DFT results

Ca2PtAu (P4/mmm), (110) surface, 5.0 Å film | r²SCAN (remark: doubtful) | average DOS within approximately ±0.2 eV of the Fermi level 0.373 states/eV per atom
Nb₃Ru₄Cu(1 0 0) slab (I4/mmm), 11.0 Å slab | r2SCAN+rVV10+SOC | work function 4.65 eV